Formula; Space group; System; Functional; Remark; Result
homogeneous gas-phase protolytic reaction between AlH(CH₃)₂ and H₂O₂ producing Al(CH₃)₂(OOH) and H₂; -; -; transition-state theory with Eckart tunneling on CCSD(T)//ωB97X-D3(BJ); "the same calculation in ωB97M-V missed its lab check on rates; overstated, as the saddle lies below the reactants"; "log10(k∞/cm³ molecule⁻¹ s⁻¹) at 100 °C -12.1; log10(k∞/cm³ molecule⁻¹ s⁻¹) at 200 °C -12.4; log10(k∞/cm³ molecule⁻¹ s⁻¹) at 300 °C -12.7; log10(k∞/cm³ molecule⁻¹ s⁻¹) at 400 °C -12.8"
ZnInGaO4; R3m; Pt on In's site; HSE06; "a lower state may be missing; a further charge may be stable"; "q_max (stable charge states) 1 e; lowest stable charge state 0.00 e"
AuNa₂; I4/mcm; crystal structure from r2SCAN; r²SCAN+SOC + Boltzmann transport with a constant mean free path; not checked against measurements; "transverse orbital magnetoresistance Δρ/ρ at Bλ = 100 T nm (averaged over three axes) 2.1 %; transverse orbital magnetoresistance Δρ/ρ at Bλ = 1000 T nm (averaged over three axes) 48 %; orbital LMR at B × MFP = 100 T nm (mean of three axes) 1.2 %; orbital LMR at B × MFP = 1000 T nm (mean of three axes) 16 %"
L12 ZrAl₃; Pm3̄m; crystal structure from r2SCAN; r²SCAN; -; "ballistic conductance per unit area across the (001) plane 0.771 ×10¹⁵ S/m²; ballistic conductance per unit area across the (110) plane 0.769 ×10¹⁵ S/m²; ballistic conductance per unit area across the (111) plane 0.762 ×10¹⁵ S/m²"
monoclinic HfO₂; -; Naᵢ defect, minimum-energy geometry along the jump path; r²SCAN; "a rival form or path lies close; not checked against measurements"; "minimum principal component of the elastic dipole tensor, charge state +1, Fermi level at the valence band maximum (positive for expansion) 2.7 eV; elastic dipole tensor, middle principal component, q = +1, EF at VBM, positive if the defect expands the lattice 11.0 eV; maximum eigenvalue of the elastic dipole tensor Pij for q = +1 and EF = E_VBM (positive = expansive) 14.0 eV"
CoSi₂(111) (bare, Si-Co-Si termination); -; "C atom (bonded to N and 3 C; C-N 1.49 Å, C-C 1.53 Å) of intact adsorbed SiH2(NHtBu)2, adsorbed at an areal density of 0.91/nm²"; RPBE ΔSCF on r²SCAN+rVV10 geometries; "not checked against measurements; at best metastable, as a reacted form is lower; the hole is probably overscreened in this small cell"; core-level C 1s binding-energy shift (relative to C bonded to N and 3 C in gaseous SiH2(NHtBu)2, after adding the adsorbate-free surface's work function) 0.02 eV
the Σ3 (33-2)/(-1 -1 14)[1-10] asymmetric tilt grain boundary in bcc Mo; -; -; PBEsol; not checked against measurements; W_sep 5.72 J/m2
ZrCo6Ge6; P6/mmm; r2SCAN structure; r²SCAN; -; vF (Fermi-surface average) 3.76 ×10⁵ m/s
monoclinic P21/c phase of ZrO₂ with 6.25% uncompensated vacancies on the O sublattice; -; Zr₃₂O₆₀ cell at its equilibrium lattice parameters; r²SCAN; not checked against measurements; calculated E_gap (counting any defect levels) 0.86 eV
F-43m InP containing 6.1×10²⁰ cm⁻³ of Se_P defects (3.12% of P sites); -; periodically repeated neutral impurity, at the pure host's r2SCAN+rVV10 lattice constants, SOC not included; r²SCAN; not checked against measurements; "doped-to-undoped band velocity ratio at the Fermi surface, corrected for supercell band folding 0.99; unfolded spectral weight at the Fermi level 98 %; selenium admixture in the band at the Fermi energy 2.1 %; projected weight of the undoped band on the atom to be replaced, at the Fermi surface 1.2 %"
2H-AlN; -; Moᵢ defect; G0W0 from r²SCAN + r²SCAN relaxation energies; "a lower state may be missing; less sure for a partly filled d or f shell; the host's gap may be too narrow; not converged with the cell's size; not checked against measurements"; (0/1+) level relative to the valence band maximum 3.96 eV
Si(111), with one Cl on each top Si atom, then modified (Cl replaced by F: 7.8 per nm²); -; recoil ejection of SiF from the surface, kick along the outward normal to the group SiF as a whole, which has 3 Si-Si bonds to the surface and whose Si lies 1.61 Å below the highest atom, 1.15 nm² cell at 0 K, one trajectory after a recoil of 7.584 eV; r²SCAN molecular dynamics; -; largest substrate-atom displacement u_max at the instant the emitted SiF gets clear 0.36 Å